amorphous InGaZnO4 surface carrying 6.9 × 10¹⁴ OH/cm², band of the rock of SiH3 bonded to O (2 modes per cell) at the reacting site before the step O-H* + O-SiH3* → (O)2SiH2* + H2 (earlier: SiH3(NiPr2) binds at O-H and loses NiPr2 as HNiPr2), 1.2 nm² cell by rev-vdW-DF2 (remark: not checked against measurements; one small patch, and a learned potential made the glass) -> out-of-plane IR intensity per cell 25 km/mol
bare Ru(0001), band of the skeletal bend at CH bonded to two C and Ru (the lower in wavenumber of 2 such; one mode per cell) at the reacting site before the step C5H5* → C5H4* + H* (earlier: Cp is adsorbed alone), 1.0 nm² cell by rev-vdW-DF2 (remark: not checked against measurements) -> out-of-plane IR intensity per cell 0.0 km/mol
β-Si3N4(0001) covered with OH (6.0 nm⁻²) and NH (6.0 nm⁻²), band of the symmetric N-C stretch of CH3 bonded to N (3 modes per cell) at the reacting site after the step O-H* + Hf(NMe2)4 → O-Hf(NMe2)3* + HNMe2, 1.5 nm² cell by GGA-PBEsol (remark: not checked against measurements; the product may have lower forms; rough, from few k-points) -> sum of the two in-plane components of the infrared intensity per cell 450 km/mol
SiO2(101) (α-cristobalite, 4.9 single silanols/nm²), band of the Si-O stretch of O bonded to Si and Y (the higher in wavenumber of 2 such; one mode per cell) at the reacting site before the step Y-O-H* + HfCl4 → Y-O-HfCl3* + HCl (earlier: YCp3 binds at O-H and loses Cp as CpH, then H2O replaces the grafted group's Cp with OH, releasing CpH (twice)), 1.6 nm² cell by GGA-PBEsol (remark: not checked against measurements; one OH had gained or lost an atom beforehand, which the equation doesn't show; rough, from few k-points) -> sum of the two in-plane components of the infrared intensity per cell 170 km/mol